{"formula": "the reaction NO* → N* + O* on Ru(0001)", "xc": "harmonic transition-state theory on optB88-vdW//rev-vdW-DF2", "remark": "the same calculation in rev-vdW-DF2 missed its lab check on barriers", "log10 of the forward rate constant in s⁻¹ at 200 °C": 3.7, "log10 of the forward rate constant in s⁻¹ at 300 °C": 5.3, "log10 of the forward rate constant in s⁻¹ at 400 °C": 6.4, "log10 of the backward rate constant in site⁻¹ s⁻¹ at 300 °C and unit coverages": -14.8}
{"formula": "reaction CH3NC* + O* → CH2NC* + OH* on the Mo(110) surface", "xc": "harmonic transition-state theory on RPBE//rev-vdW-DF2", "log10 of the forward rate constant in site⁻¹ s⁻¹ at 200 °C and unit coverages": -5.0, "log10 of the forward rate constant in site⁻¹ s⁻¹ at 300 °C and unit coverages": -2.0, "log10 of the forward rate constant in site⁻¹ s⁻¹ at 400 °C and unit coverages": 0.2, "log10 of the backward rate constant in site⁻¹ s⁻¹ at 300 °C and unit coverages": 9.5}